DFT results

Y2Mg2Cu15 (R-3m, no. 166) by r2SCAN -> reflectance (450 nm) 58 %, reflectance (550 nm) 65 %, reflectance (633 nm) 69 %, reflectance (650 nm) 72 %
Mg4PdSn (C2/c, no. 15) by r2SCAN -> width of hyperbolic range 0.00 eV, mean interband ε2 from 800 to 2500 nm 49
BaPt4B (Pnma, no. 62) by r2SCAN -> formation energy -0.7 eV/atom
LaY2Ge4 (Immm, no. 71) by r2SCAN -> field gradient Vzz (La) 5.42 ×10²¹ V/m², field gradient's asymmetry (La) 0.76, quadrupole coupling size (La) 27.0 MHz, highest NQR line (La) 5.43 MHz, field gradient Vzz (Y) 0.59 ×10²¹ V/m², field gradient's asymmetry (Y) 0.16
Zr3NiIr2Zn3 (P-62m) by r2SCAN -> electrons per atom (filled shells, Zn 3d) 9.9, band centre from the Fermi level (filled shells, Zn 3d) -7.24 eV
CaPd2As2 (P4/mmm, no. 123) by r2SCAN -> reflectance (450 nm) 32 %, reflectance (550 nm) 45 %, reflectance (633 nm) 46 %, reflectance (650 nm) 46 %
CrFe14Si (Cmmm, no. 65) by r2SCAN -> magnetisation 2.05 T, spin polarisation at Fermi level -38 %
K3ZnFe2F9 (C2, no. 5) by r²SCAN+U shifted to the HSE06 gap -> refractive index at long wavelengths 1.50, electronic permittivity 2.25, refractive index at 589 nm 1.51, birefringence at long wavelengths 0.001, birefringence at 589 nm 0.001, Abbe number 71
Na2PmAcTe4 (P2/m, no. 10) by r²SCAN+rVV10 -> electron effective mass 0.50 m_e
Ti2Ru5AlB2 (P4/mbm, no. 127) by r2SCAN -> volume 12 Å³/atom
Ta4WIr5 (P4/mmm, no. 123) by r2SCAN -> permittivity at 633 nm (ε1) 13, permittivity at 633 nm (ε2) 17
Cs3GeSe3 (C2/m, no. 12) by r²SCAN+rVV10 -> band centre from the valence band top (filled shells, Se 4p) -1.28 eV
ZrNiPdZn (F-43m, no. 216) by r2SCAN -> shear modulus 29.1 GPa, Young's modulus 82.3 GPa, Poisson ratio 0.41, density 8.81 g/cm³, hydrostatic bulk modulus 157 GPa, universal anisotropy index 0.91
Sr2MgPtO6 (R-3, no. 148) by r2SCAN -> plasma frequency 1.79 eV, rms Fermi velocity 2.13 ×10⁵ m/s, resistivity times mean free path 35.3 ×10⁻¹⁶ Ω m², lowest plasma frequency 1.75 eV, highest plasma frequency 1.88 eV, resistivity times mean free path along best axis 32.0 ×10⁻¹⁶ Ω m²
Ca2Ag5Ga5 (Pmmm, no. 47) by r2SCAN -> absorption of a small sphere in water (400 to 700 nm) 19 μm²/μm³, absorption of a small sphere in water (700 to 1350 nm) 4.5 μm²/μm³
La2Pd3Ga4Al (P-4m2) by r2SCAN (remark: metallic, and in good metals electrons carry most of the heat) -> bulk over shear modulus 3.72, longitudinal sound speed 4.26 km/s, transverse sound speed 1.90 km/s, mean sound speed 2.14 km/s, Debye temperature 236 K, minimum lattice thermal conductivity 0.61 W/(m K)